DFT results

[BLYP] MgZn3Se4 (P3m1): formation energy per atom = -0.9 eV/atom
[r2SCAN+SOC] Sc2WC2 (C2/c, no. 15): formation energy per atom = -0.6 eV/atom
[r2SCAN meta-GGA] PtAl3 (Pm-3m, no. 221): formation energy per atom = -0.5 eV/atom
[DFT (PBEsol)] CsKPdC2 (P3m1): formation energy per atom = 0.1 eV/atom